Task: estimate the HSE06 result for an Ag substitutional on Au in Au3In4 [I-43d, cubic] (1 in 12) (remark: doubtful: it includes the strain energy of another functional's geometry).
Answer: energy of substitution 0.49 eV

Task: estimate the HSE06 result for a neutral O monovacancy (site 2 of 2) in Ca5VO6 [C2/m, monoclinic] (36-atom cell, from the pure elements) (remark: not the ground state; doubtful: it includes the strain energy of another functional's geometry).
Answer: E_form 6.62 eV

Task: estimate the PBEsol result for a neutral La monovacancy in LaRh2GaGe [I4mm, tetragonal] (25-atom cell).
Answer: electronic DOS in a window of about ±0.4 eV centered on the Fermi energy 0.485 states/eV per atom

Task: estimate the PBEsol result for Co2PtNi2 [C2/m, monoclinic] (remark: without LO-TO splitting).
Answer: highest phonon wavenumber at q = 0 (without LO–TO splitting) 252 cm^-1

Q: What does PET-OMat-S (machine-learned potential) give for a (001)-oriented Rh2Ni3 surface [Immm, orthorhombic] (19.2 Å film)?
A: The surface energy per unit area is 2.12 J/m².

Q: What does r²SCAN+D3(BJ)-ATM give for a N substitutional on O in VOF2 (vanadyl difluoride) [Pnn2, orthorhombic] (1 in 8)?
A: The total magnetization of the cell is 7 μ_B and the largest local spin magnetic moment μ_spin is 0.818 μ_B.

Q: What does HSEsol give for a film, in (10-10) orientation, of RuB (ruthenium monoboride) (about 12 Å thick, with C for the outermost B)?
A: The theoretical energy gap is 0.00 eV.

Task: estimate the r²SCAN result for Hf2Se3Te [C2/m].
Answer: electronic DOS in a window of about ±0.4 eV centered on the Fermi energy 0.124 states/eV per atom

Q: What does PBEsol give for a (001)-oriented monoclinic indium niobate surface (5.1 Å film)?
A: The mean distance to the closest neighbouring atom is 1.896 Å, the slab thickness between the outermost nuclei is 4.251 Å and the shortest interatomic distance d_min is 1.789 Å.

Task: estimate the r²SCAN result for neutral Te on the Ge site in ordered Sn0.25Ge0.75Te [R3m, rhombohedral] (32-atom cell).
Answer: average outward breathing displacement of the defect's nearest neighbours 0.166 Å and displacement d_max of the most displaced host atom 0.327 Å

Task: estimate the r²SCAN+D3(BJ) result for GaInSe3 [Cmc21].
Answer: harmonic mean of the directional hole effective masses 0.630 m0

Q: What does r²SCAN+rVV10 give for neutral Pt on the Ni site (site 2 of 3) in Ru3PtNi3Ge4 [P3m1, trigonal] (33-atom cell)?
A: The electronic DOS in a window of about ±0.4 eV centered on the Fermi energy is 0.660 states/eV per atom.